Calculated properties

[r2SCAN+U shifted to the HSE06 gap] rhombohedral Rb3U4O12 in R-3m: refractive index at 589 nm (across c) = 2.11, refractive index at 589 nm (along c) = 2.10
[DFT (r2SCAN)] tetragonal MgZr3Cu4 in I4/mmm (remark: metallic, and in good metals electrons carry most of the heat): bulk over shear modulus = 3.77, longitudinal sound speed = 4.79 km/s, transverse sound speed = 2.12 km/s, mean sound speed = 2.39 km/s, Debye temperature = 279 K, minimum lattice thermal conductivity = 0.77 W/(m K)
[DFT (r2SCAN)] Li4Sc3TaS8 in R-3m: formation energy = -1.8 eV/atom
[r2SCAN+rVV10] triclinic C22H22N4NiO4 in P-1: electrons per atom (filled shells, N 2p) = 3.3, band centre from the valence band top (filled shells, N 2p) = -4.87 eV, electrons per atom (filled shells, H 1s) = 0.6, band centre from the valence band top (filled shells, H 1s) = -6.14 eV, electrons per atom (filled shells, Ni 3d) = 8.3, band centre from the valence band top (filled shells, Ni 3d) = -1.60 eV
[DFT (r2SCAN)] orthorhombic Ti2Cu in Cmcm: net magnetic moment = 0.0 μB/atom
[DFT (r2SCAN)] tetragonal Ti2RhGe2 in P4/mbm: formation energy = -0.7 eV/atom
[DFT (r2SCAN)] Ti2CoPt in P2/m: states at Fermi level with spin-orbit coupling = 0.60 per eV per atom, cohesive energy with spin-orbit coupling = 5.40 eV/atom
[DFT (r2SCAN)] LaY2Al2 in P4/mbm: reflectance (450 nm) = 48 %, reflectance (550 nm) = 48 %, reflectance (633 nm) = 51 %, reflectance (650 nm) = 53 %